Calculated properties

Q: What does r2SCAN+rVV10 give for the etch step (*N)2(*NH)Si(OH) + H2O(g) → (*N)2Si(OH)2···*NH2 (H2O adding across the Si-N back bond (to *NH)) on β-Si$_3$N$_4$(0001) surface with 6.0 OH groups and 6.0 NH groups per nm² (1.50 nm² supercell) (remark: one edge is a state of the slab's back; the surface is metastable, as it has a lower form)?
A: The calculated thin-slab bandgap (before the etch step, surface states included) is 4.63 eV, the calculated thin-slab bandgap (transition state, surface states included) is 4.63 eV and the calculated gap between the highest occupied and lowest unoccupied levels of the thin slab with adsorbed products, including surface states is 4.61 eV.

Task: estimate the HSE06-D3(BJ)//r2SCAN+rVV10 result for the reaction O-H* + HfCl4 → O-HfCl3* + HCl (first ligand exchange) on hydroxylated ZrO$_2$ (monoclinic) ($\bar{1}$11), 4.5 bridging OH/nm^2 (surface cell area 1.33 nm²) (remark: r2SCAN+rVV10 missed its lab check on barriers; a more strongly bound state lies off this path).
Answer: E$_a$ (relative to the adsorbed state) 0.96 eV

Q: What does r2SCAN+rVV10 give for the removal of one surface atom as SiH(g) on (2×1)-reconstructed Si$_{0.5}$Ge$_{0.5}$(100) surface with every dimer atom capped by a single H, after adsorbing 19.6 × 10¹⁴ O atoms/cm² (surface unit cell of 1.23 nm²) (remark: not checked against measurements; a rebuilt layer, which a real surface needn't reach; an upper bound; one random arrangement of the alloy)?
A: The removal energy of the most easily removed site found, with surface species providing any ligands is 7.93 eV.

Task: estimate the HISS result for an O vacancy with added 2 H near the interface of HfO2 on Si(001) (0.3 Å into the amorphous HfO2 from interface 1, the upper (001) face of Si against HfO2) (remark: one site in one model; not checked against measurements).
Answer: E$_B$ (positive = exothermic binding) from 2 atomic H, same charge +1 on both sides of the reaction 4.62 eV

Task: estimate the DFT (r2SCAN) result for a Ga atom (neighbours O at 1.82, 1.87 and 1.89 Å; H at 1.58 Å; nearest metal Zn at 2.86 Å; 1.58 Å from the defect) at an O vacancy holding one H (charge 0; as H on metal; the missing O was bonded to 2 Ga and 1 Zn; nearest metals Ga at 1.6 Å, Zn at 2.1 Å, Ga at 2.3 Å, Ga at 3.1 Å and Zn at 3.1 Å) in amorphous mixed oxide of indium, gallium and zinc in the atomic proportions 1:2:1 (remark: not checked against measurements; a learned potential made the glass; this method's Ga and In couplings were 30 to 70% too small in two measured radicals; the isotropic part lacks core polarization; this form is never the stable one in HSE06).
Answer: ⁶⁹Ga isotropic HFC constant 53.2 MHz, smallest-magnitude ⁶⁹Ga A-tensor principal value 46.9 MHz, intermediate-magnitude ⁶⁹Ga A-tensor principal component 47.3 MHz and ⁶⁹Ga hyperfine principal value (largest in magnitude) 65.4 MHz

Task: estimate the DFT (PBEsol) result for calcium diantimonide (#11) (after r2SCAN structural relaxation, unit cell with b < a < c) (remark: without dispersion, so weakly bound layers or chains may lie too far apart).
Answer: ρλ (constant λ, from direction-averaged σ) 49.5 ×10⁻¹⁶ Ω m²

Task: estimate the hybrid DFT (HSE06) result for Pt on Si's site next to Sn on Si's site in diamond cubic Si (Fd-3m) (net spin 1 μB at charge +1 and 0 μB at charge 0) (remark: the spin is unsure; such energies were too low in their lab check).
Answer: vertical optical emission energy, conduction band to defect, charge +1 before capture 0.64 eV, vertical optical transition energy for electron ionization at q = 0 0.94 eV, vertical photoluminescence energy for hole capture at charge 0 0.19 eV and E$_{opt}$ (vertical), hole photoionization to the valence band from charge +1 0.50 eV

Q: What does DFT (r2SCAN) give for Cl at an interstitial site in zirconium(III) nitride (#225) (most stable site, Cl takes a site of N and pushes that atom out, Cl next to 4 N and 6 Zr, host N displaced off the lattice sites)?
A: The net Bader charge of chlorine is -0.92 e and the Cl Bader volume is 15.8 Å³.

Task: estimate the HSE06 + transition-state theory with r2SCAN prefactors result for an O vacancy filled by one H in amorphous In-Ga-Zn oxide, In:Ga:Zn atomic ratio 2:1:3 (mean across sites) (remark: a learned potential made the glass; not checked against measurements; in r2SCAN it would probably ionise first at some sites).
Answer: log10 hopping rate [s⁻¹], easiest (lowest-E$_a$) H hop among metals, charge +1, 100 °C -10.4, log10 hopping rate [s⁻¹], easiest (lowest-E$_a$) H hop among metals, charge +1, 250 °C -3.6 and log10 hopping rate [s⁻¹], easiest (lowest-E$_a$) H hop among metals, charge +1, 400 °C 0.2

Q: What does r2SCAN on r2SCAN+rVV10 geometries give for a C atom (bonded to 3 H and Si; one of 6 alike) of intact adsorbed SiMe3(NHSiMe3) on bare Ru(0001) slab (areal coverage of 0.99 per square nanometer) (remark: at best metastable, as a reacted form is lower; the hole is probably overscreened in this small cell; a charge-transfer final state, so the main line may lie higher)?
A: The Bader atomic charge q(C) in the core-hole final state, hole charge counted is -1.40 e and the adsorbate Bader electron gain in the core-hole state (overstates charge transfer) is 0.49.

Task: estimate the r2SCAN+rVV10 result for MoO$_2$Cl$_2$ adsorbed on W(110)-(2×1)-O with 0.5 ML O in threefold hollows (molecular adsorption, coverage 0.88 nm⁻²) (remark: partly dissociated, with a bond stretched by over 18%; at best metastable, as a reacted form is lower in r2SCAN+rVV10).
Answer: min. d(Mo–W), adsorbate Mo to surface W 2.65 Å, min. d(O–W), adsorbate O to surface W 2.04 Å, min. d(Mo–O), adsorbate Mo to surface O 2.14 Å, largest Mo-O bond length change upon adsorption 0.435 Å and largest Mo-Cl bond length change upon adsorption 0.021 Å

Q: What does transition-state theory on rev-vdW-DF2//r2SCAN+rVV10 give for methoxo(methyl)bis(methylcyclopentadienyl)hafnium adsorbed on Mo(110) (clean surface) (1.12 nm² periodic slab, gas held at 10 Pa) (remark: this method missed its lab check on desorption; crowded by its periodic images; the adsorbed molecule has a nearly broken bond)?
A: The log10 of the equilibrium fractional coverage by the intact molecule at 250 °C, ignoring reactions is 0.0.